Computed values

Calculations on a B atom (bonded to 3 C, and to 3 Ir of the surface) of intact adsorbed BMe3 on bare Ir(111) surface (adsorbed at a surface density of 0.98 × 10¹⁴ per cm²) with RPBE ΔSCF on r²SCAN+rVV10 geometries (remark: not checked against measurements; at best metastable, as a reacted form is lower) yield a core-level B 1s binding-energy shift (relative to B bonded to 3 C in gaseous BMe3, after adding the adsorbate-free surface's work function) of -1.43 eV.
Calculations on vanadium (V, which isn't a vacancy) on B's site in BN (space group F-43m) (charge +2, atom: B with 4 N at 1.53 to 1.59 Å, 2.6 Å from the defect) with r²SCAN ΔSCF (remark: such values missed their lab check, which had only other elements) yield a B 1s core-level binding energy shift from the defect-free crystal of 1.53 eV, an initial-state B 1s binding-energy shift with respect to the pristine crystal of 1.60 eV and a final-state relaxation contribution to the B 1s BE shift from the perfect-lattice value of -0.07 eV.